With optB88-vdW//rev-vdW-DF2, we obtain for CC(O)CC(C)O(ads) → CC(O)CCO(ads) + C(ads) on Mo(321) (remark: the same calculation in rev-vdW-DF2 missed its lab check) an activation barrier from the adsorbed reactant of 1.21 eV.